PET-MAD-S 1.6 (machine-learned potential) predicts that a S$_{C}$ center in Hf$_4$CN$_3$ [Pm$\bar{3}$m] (1 in 4) has a substitutional energy of 0.76 eV.
PBE+D3(BJ) gives a Br$_{Se}$ center in InGaSeTe [R3m] (under -2.4% of biaxial strain in the (0001) plane (on the ordered crystal's own axes), 1 in 7) (remark: doubtful) a substitutional energy of 0.40 eV.
PBEsol predicts that a N$_{P}$ center (site 2 of 2) in Ga$_5$P$_2$As$_3$ [R3m] (1 in 8) has a substitutional energy of 1.30 eV.
PBEsol predicts that a Pt$_{Ni}$ center (next to 4 Ga and 8 Ni) in Ni$_6$GaSi [P4/mmm] (1 in 24) has a substitutional energy of -0.19 eV.
PBE predicts that P substituting for S in WSSe [P-3m1] (1 in 8) (remark: doubtful: it includes the strain energy of another functional's geometry) has a substitutional energy of 1.59 eV.
MS2 predicts that Sb substituting for As (site 2 of 4) in GaAl5As6 [Pmm2] (1 in 12) (remark: doubtful: it includes the strain energy of another functional's geometry) has a substitutional energy of 0.77 eV.
PET-OMAD-S (machine-learned potential) gives an Au$_{Ag}$ center in AgMg$_2$GaS$_4$ [Pmn2$_1$] (1 in 4) a substitutional energy of 0.60 eV.
PET-OMat-S+D3(BJ) (machine-learned potential) predicts that a Sb$_{Mo}$ center in WMoS$_4$ [P$\bar{3}$m1] (1 in 8) has a substitutional energy of 5.47 eV.
optB86b-vdW gives an As$_{Ge}$ center (site 3 of 6) in SiGe [Cm] (1 in 18) (remark: doubtful: it includes the strain energy of another functional's geometry) a substitutional energy of 0.32 eV.
r²SCAN+rVV10 predicts that Sn substituting for In in β-InSe [P63/mmc] (1 in 16) has a substitutional energy of 1.49 eV.
LDA gives a B$_{C}$ center (next to 2 C and 2 Si) in SiC [Cm] (1 in 15) a substitutional energy of -1.97 eV.
PBE gives an In$_{Zn}$ center (site 2 of 2) in HgZnSe$_2$ [P3m1] (1 in 8) a substitutional energy of 0.64 eV.